First-principles data

FeNiIr$_{4}$Ga$_{2}$ [P4/mmm]
functional: r²SCAN
V/N: 13 A^3/atom

Ca$_{2}$Ni$_{4}$SnSb$_{3}$ [P$\bar{4}$m2]
functional: r²SCAN
V/N: 20 A^3/atom

CsLa(SeO4)2 [P-3]
functional: r²SCAN
V/N: 21 A^3/atom

MgWNi$_{6}$ [P4/mmm]
functional: r²SCAN
V/N: 12 A^3/atom

KPd$_{2}$Te$_{3}$ [R$\bar{3}$m]
functional: r2SCAN+rVV10
V/N: 29 A^3/atom

CaYIn$_{2}$Te$_{4}$ [P2/m]
functional: r2SCAN+rVV10
V/N: 32 A^3/atom

La$_{4}$OsRhCl$_{2}$ [P2/m]
functional: r2SCAN+rVV10
V/N: 28 A^3/atom

La$_{2}$Ir$_{4}$GaSb$_{3}$ [P$\bar{4}$m2]
functional: r²SCAN
V/N: 21 A^3/atom